DFT results

tetragonal ordered Cs0.25K0.25Rb0.5I0.5Br0.5 (I-4m2) / MS2 (remark: doubtful: it includes the strain energy of another functional's geometry) / energy of mixing from CsRb3I2Br2 and CsK3I2Br2 in the I4/mmm structure: 3.137 meV/atom